Calculated properties

Q: What does r2SCAN give for CoAl2 in Fm-3m, cubic?
A: The volume is 14.8 Å³/atom.

Q: What does r2SCAN+rVV10 give for AgMg2AlSe4 in I-42m, tetragonal?
A: The shear modulus is 17 GPa and the Young's modulus is 47 GPa.

Task: estimate the phonons at Γ and the response to a field (r2SCAN+rVV10) result for PbBi2Te4 in R-3m, rhombohedral (temperature: 600, bands: hse06, carriers: holes, doping: 19).
Answer: static permittivity, as AMSET was given it 69.1 and polar phonon's effective energy 16 meV

Task: estimate the r2SCAN+rVV10 result for Li3Pb2Lu3Te8 in R-3m, rhombohedral.
Answer: formation energy -1.15 eV/atom